First-principles data

4H-silicon carbide, F_{C}-N_{C} associate, 4H polytype, charge +1, spin 1/2, on the hexagonal site of C and the quasi-cubic site of C, about C1 symmetry | r²SCAN on HSE06 geometries (remark: this charge is never the stable one) | net spin magnetization summed over all C sites: 0.26 electrons | net spin magnetization summed over all F sites: 0.05 electrons | net spin magnetization summed over all N sites: 0.00 electrons | net spin magnetization summed over all Si sites: 0.69 electrons
C (Fd-3m), F on C's site, charge -2, spin 1/2, about Cs symmetry | PBEsol on HSE06 geometries | net spin magnetization summed over all C sites: 0.93 electrons | net spin magnetization summed over all F sites: 0.07 electrons